DFT results

Compound & Space group & Case & Theory & Remark & Result \\
\hline
gas-phase ligand-exchange reaction ScBr3 + SiCl4 → ScBr2Cl + SiBrCl3 & - & - & PBE0-D3(BJ)//ωB97X-D3(BJ) & not checked against measurements & activation enthalpy at 298 K (from separated reactants, singlet path) 34.9 kJ/mol \\
a shorted capacitor of polar (Pca21) ZrO2 (001) between Ti-ended TiN(111) electrodes & - & 8 cation planes thick, rock-salt TiN strained to fit the film, abrupt single-domain model, polarization counted from cubic fluorite, with 1 O added for each outermost cation at its top interface, polarized toward the top interface & LDA on r2SCAN+rVV10 geometries & not checked against measurements & out-of-plane electric field in the film (negative if it opposes the polarization) 1.2 MV/cm \\
GaAl7N8 & Cm & Be_{Ga} defect, ordered alloy & DD-RSH-CAM & this method missed its lab check & transition level above valence band (+1/0) 0.16 eV; transition level below conduction band (+1/0) 5.83 eV \\
bare Ge(100), with buckled dimers (p(2×2)) & - & N atom (bonded to 2 C and Zr) of intact adsorbed ZrCp(NMe2)3, coverage 0.78 per nm² & r2SCAN on r2SCAN+rVV10 geometries & less sure, as electrons probably drifted into a level that the hole pulls down & Bader charge of N (with the core hole, counting its charge) -1.21 e; adsorbate's gain of Bader electrons with the core hole (which overstates the charge transfer) 0.28 \\
silicon on the hafnium site near the interface of a-HfO2 on a-SiO2 & - & layer: amorphous HfO2, distance from interface 2: 0.3 Å, bonded atoms: 7 O & TASK & one site in one model; the glass itself may hold the carrier; not converged with the cell's size; the same calculation in HSE06 missed its lab check & transition level above valence band of amorphous HfO2 (0/-2) 4.86 eV \\
bare Mo(110) & - & surface Mo atom (bonded to 10 Mo, and to C and Si of the adsorbate; 0.2 Å above the adsorbate-free surface's top heavy atom; one of 2 alike) beside reacted SiMe3F (split into C2H6FSi (on Mo) and CH3 (on Mo)), coverage 0.89 per nm² & PBEsol ΔSCF on r2SCAN+rVV10 geometries & its lab check passed, but had no case like this; other products may be lower & core-level Mo 3d5/2 binding energy (from the Fermi level, calibrated to one measured line) 227.80 eV; core-level Mo 3d5/2 binding-energy shift (relative to the substrate's own line) -0.10 eV \\
HI(ads) → H(ads) + I(ads) on Rh(111) at 11.9 nm⁻² F precoverage & - & A = 1.01 nm² & harmonic transition-state theory on rev-vdW-DF2 & this method missed its lab check on clean surfaces' barriers; any barrier to entering the layer is left out; no saddle, as the path falls straight to the products & log10 of the reaction probability per collision from the gas (300 °C, if the layer doesn't block it) -0.1 \\
reaction Co(CH3C(O)CC(CH3)O)* → Co* + CH3C(O)CC(CH3)O* on Co/Si-terminated CoSi2(110) & - & - & harmonic transition-state theory on rev-vdW-DF2 & this method missed its lab check on barriers; the surface itself rearranges; the barrier may be too low, as DFT didn't follow the whole path & log10 of the backward rate constant in s⁻¹ (300 °C, per site at unit coverages) 5.8 \\
monoclinic HfO2 & P21/c & Sc on Hf's site next to interstitial Cu, charge +1, spin 1/2, about C1 symmetry, nucleus: Hf with 7 O at 2.04 to 2.27 Å, 3.76 Å from the atom with the most spin & PBEsol on HSE06 geometries & hardly checked against measurements for such a metal; the isotropic part lacks core polarization & isotropic ¹⁷⁷Hf hyperfine coupling a 2.91 MHz; axial ¹⁷⁷Hf hyperfine coupling b (A∥ = a + 2b) 0.94 MHz \\
ZrSiO4 & I41/amd & Y on Zr's site, charge -1 & DFT (r2SCAN) & such values missed their lab check, which had only other elements & initial-state Zr 3d binding-energy shift from the perfect crystal (mean over 4 atoms 3.6 Å from the defect's centre) -0.32 eV \\
gas-phase reaction between AlF3 and SiHCl yielding the insertion product Al(SiHClF)F2 & - & - & PBE0-D3(BJ)//ωB97X-D3(BJ) & - & reaction enthalpy at 298 K -164.1 kJ/mol \\
amorphous Ta2O5 with 4.7 OH groups/nm² & - & Hf atom (in C7H12HfNO; bonded to N, O and 5 C, and to 2 O of the surface) of the adsorbed product of the step O-Hf(C5H5)(NMe2)2* + H2O → O-Hf(C5H5)(NMe2)(OH)* + HNMe2 (earlier: HfCp(NMe2)3 binds at O-H and loses NMe2 as HNMe2), surface coverage 0.79 nm⁻² & r2SCAN ΔSCF on r2SCAN+rVV10 geometries & not checked against measurements; one small patch, and a learned potential made the glass; the surface is metastable, as it has a lower form; the product may have lower forms; less sure for a transition metal in a compound & core-level Hf 4f7/2 binding-energy shift (relative to Hf bonded to 3 N and 5 C in gaseous HfCp(NMe2)3) 0.66 eV; initial-state part of the Hf 4f7/2 shift (relative to Hf bonded to 3 N and 5 C in gaseous HfCp(NMe2)3) 1.49 eV; final-state (screening) part of the Hf 4f7/2 shift (relative to Hf bonded to 3 N and 5 C in gaseous HfCp(NMe2)3) -0.83 eV \\
the aqueous cleavage of the Si-H bond of SiH2(CH3)-H (a cluster model of hydrogen-rich SiC or SiCO) by F⁻ & - & 3 further explicit waters, etchant at 1 mol/L, associative path & ωB97M-V/SMD//B3LYP-D4 & this method missed its lab check & Gibbs energy of the reactant complex relative to the separated reactants (25 °C) 30.9 kJ/mol; Gibbs energy of the first transition state relative to the separated reactants (Si-F forms, 25 °C) 74.6 kJ/mol; Gibbs energy of the intermediate relative to the separated reactants (adduct, 25 °C) 65.8 kJ/mol; Gibbs energy of the second transition state relative to the separated reactants (Si-H breaks and H transfer, 25 °C) 108.9 kJ/mol; Gibbs energy of the product complex relative to the separated reactants (25 °C) -15.8 kJ/mol \\
MnP-type RhSi(011) slab in which one Rh atom 3.3 Å below the Si-terminated surface is replaced by H & - & axis setting b < a < c, H sits beside the vacancy centre, formation of the vacancy included & r2SCAN+rVV10 on rescaled rev-vdW-DF2 geometries & the same calculation in rev-vdW-DF2 missed its lab check on pure metals & substitution energy (H taken from gaseous ½ H2, Rh returned to solid Rh) 2.93 eV \\
CoAl & Pm-3m & stretched along [100] with all other stress components relaxed to a constant 4 GPa hydrostatic pressure, stress and strain in excess of their hydrostatic values & DFT (PBEsol) & past the first instability in r2SCAN & true tensile stress (at 27.5% tensile strain) 24.5 GPa; true tensile stress (at 30% tensile strain) 26.9 GPa; true tensile stress (at 32.5% tensile strain) 29.7 GPa; true tensile stress (at 35% tensile strain) 32.6 GPa; true tensile stress (at 37.5% tensile strain) 35.5 GPa; true tensile stress (at 40% tensile strain) 38.3 GPa \\
Y,V-codoped polar orthorhombic Hf0.5Zr0.5O2 (Pca2₁) with 9.38% Y and 9.38% V on the cation sites & - & cell and ions relaxed to zero stress, single Hf13Zr13Y3V3O64 SQS cell & hybrid DFT (HSE06) & not checked against measurements; the polar phase is strongly distorted & lattice constant a 5.358 Å; lattice constant b 5.046 Å; lattice constant c 5.093 Å \\
amorphous In-Ga-Zn oxide (In:Ga:Zn = 1:4:1) & - & O atom (neighbours Ga at 1.86 Å (which has 4 O), Ga at 1.90 Å (3 O), In at 2.25 Å (6 O); 2.49 Å from the defect) at an O vacancy with one H 3.0 Å away (charge 0; as a hydroxyl; the missing O was bonded to 1 In and 2 Ga; the metals nearest to the vacant site are Ga at 1.4 Å, In at 1.7 Å, Ga at 1.7 Å, Ga at 3.3 Å and Ga at 3.4 Å) & DFT (r2SCAN) & a learned potential made the glass; it may ionize in a larger cell & net s spin on the atom (in its PAW sphere) 0.005 electrons; net p spin on the atom (in its PAW sphere) 0.022 electrons \\
O_i in a-In-Ga-Zn-O (In:Ga:Zn = 2:1:3) & - & at a site where it rests at charge 0 as a peroxide ion, with O bonded to Zn at 2.01 Å, Ga at 2.13 Å, Zn at 2.39 Å, and O bonded to Zn at 1.98 Å, Zn at 2.09 Å, In at 2.50 Å, Fermi level at the conduction band minimum, against ½O2 & HISS & a learned potential made the glass; not checked against measurements, and a related check on crystals missed; a single hole may be bound too weakly; one site in one model & formation energy (charge -1) -0.01 eV \\
clean β-Ga2O3(010) & - & reaction GaCl3* + en(g) → GaCl3(en)* (en = ethylenediamine) at a top Ga atom (originally bonded to 3 O), cell area 1.37 nm² & RPBE//r2SCAN+rVV10 & not checked against measurements; a state may be metastable; the surface is metastable, as it has a lower form & reaction energy of the ligand's uptake -0.73 eV \\
the gas-phase insertion Ni(tmeda)Cl2 + SiCl2 → Ni(SiCl3)(tmeda)Cl & - & tmeda: tetramethylethylenediamine & PW6B95-D3(BJ)//ωB97X-D3(BJ) & the same calculation in ωB97M-V missed its lab check on transition metals' reaction enthalpies; a ground state's spin is unsure & reaction enthalpy at 298 K -141.6 kJ/mol \\
fluorine in-diffusion at the Al-terminated (001) surface of θ-CuAl2 & - & F areal density 1.4 nm⁻², initial state: most stable surface site, final state: most stable subsurface site no deeper than 2.15 Å & r2SCAN+rVV10 on rescaled rev-vdW-DF2 geometries & not checked against measurements; not fully relaxed & overall barrier (without zero-point energy) 2.37 eV \\
GaAl3P4 & P-43m & W_{Ga} defect, ordered alloy & hybrid DFT (HSE06) & spin-orbit coupling matters here, and is left out; less sure for a partly filled d or f shell & transition level above valence band (+1/0) 1.54 eV; transition level below conduction band (+1/0) 0.76 eV; transition level above valence band (0/-1) 2.03 eV; transition level below conduction band (0/-1) 0.27 eV \\
sapphire (Al2O3) & - & C_{Al} defect, total spin moment of 0 μB in the +1 charge state and 1 μB in the 0 charge state & HISS & such values missed their lab check & emission width at 0 K (electron capture at charge +1) 0.83 eV; emission width at 0 K (hole capture at charge 0) 1.03 eV \\
second transition state in the aqueous oxidation of the Ge-Ge bond of GeH(OH)2-GeH3 (a cluster model of germanium) by H2O2 with F⁻ & - & 3 further explicit waters, etchant at 1 mol/L, its parts already together, multistep oxidation; at this point: Ge-O forms, Ge-Ge breaks, O-O breaks and H transfer & B3LYP-D4/C-PCM & - & Ge-Ge distance (bond to the leaving group) 2.596 Å; magnitude of the imaginary frequency 537 cm-1 \\